[HSE06] C3≡Si• dangling bond near the Al2O3/4H-SiC(0001) interface, 0.9 Å into the 4H-SiC from interface 1, the Si face, (0001), of 4H-SiC against Al2O3 (remark: one site in one model): M_tot (spin) for charge state -1 = 0.00 μB, shortest bond length of the Si atom, to C, charge state -1 = 1.981 Å, partial charge of the silicon atom from intrinsic atomic orbitals, charge state -1 = 0.39 e
[CCSD(T)//ωB97X-D3(BJ)] the gas-phase dissociative ionization e⁻ + Co(CO)(NO)(PH3) → Co(CO)(PH3) + NO⁺ + 2 e⁻ (remark: not checked against measurements; some of this molecule's thresholds have a large triples correction): reaction threshold energy from thermochemistry at 0 K = 11.05 eV
[RPBE//rev-vdW-DF2] NO on the Al-terminated (110) surface of Al3Ta (remark: the same calculation in rev-vdW-DF2 missed its lab check): E_ads (negative if bound) = -1.79 eV, formation energy E_f with respect to gaseous NH3, H2O and H2 = 2.31 eV
[LDA] polar orthorhombic Hf0.75Zr0.25O2 (space group Pca2₁), stress-free, one quasi-random Hf24Zr8O64 cell, uniform polarization reversal through the tetragonal structure (remark: not checked against measurements): ΔEsw (switching barrier) = 67.3 meV per formula unit, Ps = ΔP/2 along the c axis = 56.7 μC cm⁻²